compound & space group & method & volume [Å³/atom] \\
\hline
InGa$_4$P$_2$N$_2$Sb & Cm & PET-OMat-S (machine-learned potential) & 19.1 \\
Y$_4$Cd$_4$Al$_3$Ga & Imm2 & DFT (r2SCAN) & 22.7 \\
chalcopyrite CuBSe$_2$ & I$\bar{4}$2d & DFT-PBEsol & 16.5 \\
MnSn$_4$Se$_5$ & I4 & DFT-PBEsol & 25.1 \\
ZrTe2S & P21/m & rev-vdW-DF2 & 25.7 \\
Ti$_2$TaNbMo$_{12}$ & I4/mmm & DFT (r2SCAN) & 15.9 \\
SrRu$_2$Ga$_5$ & C2/m & hybrid DFT (HSE06) & 18.6 \\
YInSe$_2$ & R$\bar{3}$m & hybrid DFT (HSE06) & 28.6 \\